Q: What does r²SCAN+rVV10 give for hexafluoroacetylacetone (enol) adsorbed on amorphous InGaZnO4 with 6.9 OH per nm² (molecular adsorption, coverage 0.86 nm⁻²) (remark: not checked against measurements; one small patch, and a learned potential made the glass; the surface is metastable, as it has a lower form; at best metastable, as a reacted form is lower in r2SCAN+rVV10; a bond of the surface opens)?
A: The adsorption energy (negative if bound) is -1.36 eV.

Task: estimate the DD-r²SCAN result for a Sr dopant on a Hf site complexed with an interstitial H atom in monoclinic HfO2 (overall spin moment 0 μB when the defect charge is +1, 1 μB when it is 0) (remark: one charge is never the lowest (negative U); the host also self-traps holes; from an extrapolated curve; such barriers missed their lab check, and real ones can be far lower).
Answer: classical capture barrier from the configuration-coordinate curves (hole capture at charge 0) 0.31 eV and Marcus capture barrier (hole capture at charge 0) 0.41 eV

Q: What does ωB97M-V/SMD//B3LYP-D4 give for the aqueous cleavage of the Si-Si bond of SiH2(OH)-SiF3 (a cluster model of silicon) by OH⁻ (3 further explicit waters, etchant at 1 mol/L, associative path) (remark: this method missed its lab check)?
A: The Gibbs energy of the reactant complex relative to the separated reactants (25 °C) is -24.6 kJ/mol, the Gibbs energy of the first transition state relative to the separated reactants (Si-O forms and 2 H transfers, 25 °C) is 22.0 kJ/mol, the Gibbs energy of the first intermediate relative to the separated reactants (adduct, 25 °C) is -33.6 kJ/mol, the Gibbs energy of the second transition state relative to the separated reactants (Si-Si breaks, 25 °C) is -28.8 kJ/mol, the Gibbs energy of the second intermediate relative to the separated reactants (with the bond broken and a new group on the center, 25 °C) is -70.4 kJ/mol and the Gibbs energy of the third transition state relative to the separated reactants (2 Si-O bonds form and H transfer, 25 °C) is -18.1 kJ/mol.

Task: estimate the transition-state theory with Eckart tunneling on ωB97M-V//ωB97X-D3(BJ) result for the reaction AlH(CH3)2(g) + SiH4(g) → AlH(SiH3)(CH3)(g) + CH4(g) (remark: not checked against measurements).
Answer: log10 of the rate constant in cm³ molecule⁻¹ s⁻¹ (100 °C, high-pressure limit) -31.8, log10 of the rate constant in cm³ molecule⁻¹ s⁻¹ (200 °C, high-pressure limit) -27.9, log10 of the rate constant in cm³ molecule⁻¹ s⁻¹ (300 °C, high-pressure limit) -25.2 and log10 of the rate constant in cm³ molecule⁻¹ s⁻¹ (400 °C, high-pressure limit) -23.2

Q: What does transition-state theory on r²SCAN+rVV10 (no better than guessing on published processes) give for the initial uptake of tricarbonyl(trimethylenemethane)ruthenium after the inhibitor butanal (100 Pa; a layer with a one-molecule gap in each cell wherever it stays) on bare Ru(0001) surface relative to amorphous SiO2 with 4.1 OH nm⁻² (p_precursor = 10 Pa) (remark: this method missed its lab check on sticking probabilities; first steps on ideal surfaces, not a film's selectivity; one patch of a glass that a learned potential made; the limits are for a further step that takes 1 s or no time; the reference surface relaxed to a lower form; the slab has a lower form; this approach missed its lab check on selectivity; uptake on Ru(0001) is rough)?
A: The lower limit of log10 of the uptake rate on Ru(0001) over that on SiO2 (250 °C) is 6.5, the lower limit of log10 of the uptake rate on Ru(0001) over that on SiO2 (350 °C) is 5.8, the upper limit of log10 of the uptake rate on Ru(0001) over that on SiO2 (250 °C) is 8.0 and the upper limit of log10 of the uptake rate on Ru(0001) over that on SiO2 (350 °C) is 9.1.

Q: What does rev-vdW-DF2 give for CO2/Mo(110), clean surface (coverage 0.89 per nm², reacted: split into O (on Mo) and CO (on Mo), 1 C-O bond opened) (remark: the same calculation in r2SCAN+rVV10 missed its lab check; other products may be lower)?
A: The reactive adsorption energy from the gas (negative if exothermic) is -3.09 eV.

Task: estimate the r²SCAN+rVV10 result for monoclinic P21/c ZrO2 with 6.25% cation-site Lu doping and 1.56% of O sites vacant for charge compensation (Zr30Lu2O63 SQS supercell, one configuration, matched to the polar phase's (001) plane at 0% biaxial strain, own lowest-energy orientation) (remark: not checked against measurements).
Answer: mean static permittivity (at fixed strain) 19.3, static permittivity normal to the film (at fixed strain, with its long axis along the film's normal and its twofold axis in the film's plane) 16.3, mean optical permittivity 4.84, lowest principal static permittivity (at fixed strain) 16.0, middle principal static permittivity (at fixed strain) 20.6 and highest principal static permittivity (at fixed strain) 21.4

Q: What does r²SCAN+rVV10 give for the etch step (*O)2SiF2 + F(g) → (*O)SiF3 + *O• (F• breaking the Si-O back bond, from the Si side) on amorphous SiO2 (4.1 F nm⁻²) (starting geometry around one Si atom: Si-F bonds of 1.56 and 1.58 Å, Si-O bonds of 1.60 and 1.61 Å, in a cell of 1.45 nm²) (remark: this method missed its lab check on barriers; one patch of a glass that a learned potential made; one site of one small amorphous model; semilocal DFT tends to lower or remove radicals' barriers; the saddle covers only a later part of the step; the saddle covers only part of the step; the surface is metastable, as it has a lower form)?
A: The reverse barrier is 0.43 eV.

Task: estimate the r²SCAN on HSE06 geometries result for Al on Si's site next to interstitial C in 4H-SiC [P63mc] (4H polytype, charge 0, spin 1/2, on the quasi-cubic site of Si, about Cs symmetry, nucleus: Si with 5 C at 1.84 to 1.98 Å, 1.98 Å from the atom with the most spin).
Answer: net spin on the atom (in its Voronoi cell) 0.043 electrons

Task: estimate the LDA result for zb-Zn0.67Mg0.33O with 4.17% of the cations replaced by Na and 2.08% of the O sites left vacant for charge compensation (fully relaxed Zn30Mg16Na2O47 supercell, one special quasi-random structure) (remark: not checked against measurements).
Answer: energy relative to the wurtzite phase 31.0 meV per formula unit

Task: estimate the PBEsol result for the close-packed step with a triangular microfacet (type B) between (111) terraces of CoSi2 (fluorite structure, unreconstructed, terrace ending in a whole Si-Co-Si layer, one layer high, from the vicinal (331) surface with terraces 7.6 Å wide, second lowest-energy edge termination in PBEsol at midway chemical potentials, whose least coordinated atom is Si with 4 neighbours, with 1 more Si atom per period than the crystal and its terraces would have, for the Co atom with 6 neighbours within 2.76 Å).
Answer: outward displacement from the bulk site (normal to the vicinal surface) 0.02 Å, mean change in its bond lengths from the bulk 0.1 % and centre of its occupied d states (relative to the Fermi level) -1.91 eV

Task: estimate the HSE06 result for a Ti dopant on a Si site complexed with a N-site vacancy in beta-N4Si3 [P63/m] (charge -3, spin 1, on the N site with 3 Si at a mean 1.74 Å, about Cs symmetry, nucleus: Si with 4 N at 1.71 to 1.75 Å, 5.14 Å from the atom with the most spin, mean of 2 alike) (remark: the ground state is unsure; the isotropic part lacks core polarization).
Answer: isotropic ²⁹Si hyperfine coupling a -5.40 MHz and axial ²⁹Si hyperfine coupling b (A∥ = a + 2b) -0.28 MHz

Q: What does a collision-limit estimate on PBE0-D3(BJ) give for the gas-phase reaction Zn(dmae)2 → Zn(dmae) + dmae (dmae: 2-dimethylaminoethoxo) (remark: not checked against measurements)?
A: The log10 of an upper bound on the high-pressure rate constant in s⁻¹ (200 °C) is -20.7, the log10 of an upper bound on the high-pressure rate constant in s⁻¹ (300 °C) is -13.3 and the log10 of an upper bound on the high-pressure rate constant in s⁻¹ (400 °C) is -8.1.

Task: estimate the LAK on r²SCAN geometries result for an O atom (bonded to 1 In and 3 Zn at 1.89 to 2.22 Å) in amorphous In-Zn oxide (In:Zn = 1:3) (defect-free, quenched sample 2) (remark: such values missed their lab check; a learned potential made the glass).
Answer: quadrupole coupling C_Q of ¹⁷O 1.65 MHz

Q: What does r²SCAN + T-matrix and Boltzmann transport give for As on O's site in α-Al2O3 [R-3c] (charge +5, As relaxed off the site, like an interstitial beside a vacancy, no free-carrier scattering, 1e20 defects/cm³) (remark: this method missed its lab check on dopants that give free carriers; the defect's scattering is probably a little low)?
A: The lattice thermal conductivity at 300 K (perpendicular to c) is 21.5 W/(m K) and the lattice thermal conductivity at 300 K (along c) is 21.8 W/(m K).

Task: estimate the a mean-field microkinetic model on rev-vdW-DF2 (worse than guessing on published processes) result for thermal ALD of TiAl on Al-terminated γ-TiAl(110) from TiCl4, then Al(CH3CH(CH2)CH3)3 (doses: 10 Pa for 2 s then 100 Pa for 10 s, with 5 s purges) (remark: this model missed its lab check; saturation is unsure, as dense layers rebuild the surface; the cycles deposit an excess of the co-reactant's metal, off the film's composition, with solid TiC favoured; the amount may depend on the film's assumed reach; the co-reactant alone keeps depositing its own metal).
Answer: net Al growth per cycle (300 °C) 47 atoms/nm² and net Ti growth per cycle (300 °C) 9.3 atoms/nm²

Task: estimate the PW6B95-D3(BJ)//ωB97X-D3(BJ) result for the gas-phase reaction HfCpCl3 + Si(NH2)4 → Hf(NH2)Cl3 + Si(NH2)3(cyclo[CHCHCHCHCH]) (second reactant: a molecular model of an amino group; surface modeled: silicon nitride) (remark: not checked against measurements).
Answer: reaction enthalpy at 298 K 151.3 kJ/mol

Task: estimate the rev-vdW-DF2//r²SCAN+rVV10 result for the reaction C2H3O2* + H2O → AcOH + OH* at a full inhibitor layer of acetic acid (bound by AcOH → C2H3O2* + ½ H2; 5.6 per nm²) on clean TiN(100) (1.78 nm² supercell) (remark: r2SCAN+rVV10 missed its lab check on layers' densities and losses; a higher saddle may lie on the way; the saddle may be that of another motion; the top comes before the co-reactant splits).
Answer: activation barrier (from the adsorbed state) 1.33 eV and transition-state energy (relative to the separated reactants) 0.69 eV

Q: What does LC-ωPBE-D3(BJ)/SMD//B3LYP-D4 give for neutral hydrolysis of the Nb–N bond of NbO(OH)2-NHNbO(OH)2 (a model cluster for the oxidized niobium nitride surface) in water (hydrolysis in pure H₂O, 3 explicit waters in addition to the reactants) (remark: this method missed its lab check; the metal has fewer neighbors than in many solids, so may react far more easily than its film; the metal may hold too few waters; ωB97M-V's barriers on metals are below measured ones; forms with a further bridge, which can be much lower, were left out)?
A: The Gibbs energy barrier at 25 °C (largest rise from the reactants or any minimum reached first) is 33.0 kJ/mol and the log10 of the Eyring rate per bond in s⁻¹ (25 °C, in pure water) is 7.0.

Q: What does optB88-vdW//rev-vdW-DF2 give for bond cleavage in NH2NH* yielding NHNH* and H* on the Mo/N-terminated (001) facet of β-phase Mo2N (remark: the same calculation in rev-vdW-DF2 missed its lab check)?
A: The activation barrier from the adsorbed reactant is 0.80 eV.

Task: estimate the scalar-relativistic r²SCAN result for an isolated Fe⁰–W⁰ atom pair (lab energies for Fe on stationary W, classical scattering off the repulsive wall of the lowest electronic state found) (remark: not checked against measurements).
Answer: nuclear stopping cross section (at 130 eV) 179 eV Å², nuclear stopping cross section (at 391 eV) 360 eV Å², nuclear stopping cross section (at 1304 eV) 712 eV Å² and nuclear stopping cross section (at 3911 eV) 1190 eV Å²

Task: estimate the HSE06 ΔSCF on r²SCAN+rVV10 geometries result for a surface Cl atom (bonded to Al of the adsorbate; 2.8 Å above the adsorbate-free surface's top heavy atom) beside reacted AlEt3 (split into C4H10AlCl (with Cl from the slab, with no bond to the surface) and C2H5 (on Si)) on Cl-terminated Si(100)-(2×1) (one Cl per dimer atom) (adsorbed at an areal density of 0.85/nm²) (remark: its lab check passed, but had no case like this; other products may be lower).
Answer: core-level Cl 2p3/2 binding energy (from the vacuum level of the adsorbate-free surface, calibrated to one measured line) 203.94 eV

Q: What does r²SCAN+rVV10 give for wurtzite AlN with Y on 16.7% of the cation sites ((0001) film at -1% biaxial strain, one quasi-random Al40Y8N48 cell)?
A: The volume per cation site is 22.57 Å³, the c/a ratio is 1.603, the mean internal parameter u is 0.3830 and the mean in-plane stress (positive if tensile) is -3.7 GPa.

Q: What does RPBE//rev-vdW-DF2 give for TiI3 adsorbed on Si-terminated TiSi(210) (axes b < c < a) (remark: the same calculation in rev-vdW-DF2 missed its lab check on binding energies)?
A: The harmonic free energy of adsorption at 10 Pa (200 °C) is -0.65 eV, the harmonic free energy of adsorption at 10 Pa (300 °C) is -0.36 eV and the harmonic free energy of adsorption at 10 Pa (400 °C) is -0.07 eV.